First-principles data

We ran GGA-PBEsol on EuNiSn3 [I4mm] (+1.6% biaxial strain in the (001) plane, other dimensions held) and found that its net magnetization is 1.38 μB/atom.
We ran HSE06 on MnAu6Ag2 [C2/m, no. 12] ((100)-plane biaxial strain: -2.4%) and found that its net magnetization is 0.51 μB/atom.
We ran r²SCAN+D3(BJ) on vanadium tetrafluoride [P21/c, no. 14] (FM spin arrangement) and found that its net magnetization is 0.20 μB/atom.
When Co2PtCu4 [P1, no. 1] is calculated with GGA-PBEsol, the net magnetization is 0.49 μB/atom.
When CrRh6Pt [P4/mmm, no. 123] is calculated with AM05, the net magnetization is 0.08 μB/atom.
We ran GGA-PBEsol on FeCo4AgGa2 [P4/mmm] (on the lattice of FeRh4AgGa2) and found that its net magnetization is 0.93 μB/atom.
We ran revPBE0 on Ag3RuF7 [Cm, no. 8] and found that its net magnetization is 0.18 μB/atom.
We ran HSE06 on H4Pb2CuO4I2 [P4mm] and found that its net magnetization is 0.08 μB/atom.
We ran HSEsol on Cr3Te2Se2 [C2/m, no. 12] (ferromagnetic (010) planes stacked antiferromagnetically) and found that its net magnetization is 0.00 μB/atom.
We ran rev-vdW-DF2 on Mn2CrSe6 [C2/m, no. 12] and found that its net magnetization is 0.89 μB/atom.
We ran GGA-PBEsol on double perovskite Ba2LuRuO6 (relaxed from R-3) (remark: not the ground state) and found that its net magnetization is 0.29 μB/atom.
We ran AM05 on Fe4Ga3Ge [P4/mmm] and found that its net magnetization is 0.18 μB/atom.